{"compound": "Si diffusion along the Σ5 (210)[001] symmetric tilt grain boundary in fcc Cu", "method": "DFT-r2SCAN", "remark": "this method missed its lab check", "energy of substitutional Si above the most favourable Si configuration there [eV]": 0.00, "energy difference between the substitutional Si–vacancy pair on Cu sites and the most stable state of Si there [eV]": 0.39, "energy of interstitial or interstitialcy Si above the most favourable Si configuration there [eV]": 0.21}